Computed values

Bi2Pb3Se6 [R-3m, rhombohedral] by SCAN+rVV10 => volume 28.9 Å³ per atom